First-principles data

Formula & Symmetry & Case & Method & Result \\
\hline
CuBiS₂ & Fdd2, orthorhombic & (100) surface, 3.8 Å thick layer & r²SCAN & surface energy 0.14 J/m2 \\
InBi4Se7 & P-3m1 & - & r2SCAN+D3(BJ) & lattice constant a 4.149 Å; lattice constant c 22.81 Å \\
HfZrBi & I4mm, tetragonal & (110) surface, 13.2 Å thick layer & r²SCAN & surface energy 1.25 J/m2 \\
Y2Ni3Cu & P63/mmc & neutral Ni vacancy, 36-atom cell & HISS & density of states within about 0.4 eV of the Fermi level 0.390 states/eV per atom \\